Calculated properties

* C54 titanium digermanide (Fddd): PBEsol+DMFT largest screened d-shell local moment in the paramagnetic phase 0.073 μ_B, largest instantaneous d-electron local moment 1.638 μ_B, quasiparticle mass enhancement 1/Z 1.115
* Co5Al3 (Im-3m): PBEsol+DMFT largest screened d-shell local moment in the paramagnetic phase 1.519 μ_B, largest instantaneous d-electron local moment 1.832 μ_B, quasiparticle mass enhancement 1/Z 4.270
* bulk Janus 3R-MoSSe, under an applied pressure of 4 GPa: PBEsol+DMFT largest screened d-shell local moment in the paramagnetic phase 0.000 μ_B, largest instantaneous d-electron local moment 1.735 μ_B
* Fe4HfSi3 (P4/mmm), -2% biaxial strain in the (001) plane: PBEsol+DMFT largest screened d-shell local moment in the paramagnetic phase 0.125 μ_B, largest instantaneous d-electron local moment 1.588 μ_B, quasiparticle mass enhancement 1/Z 1.328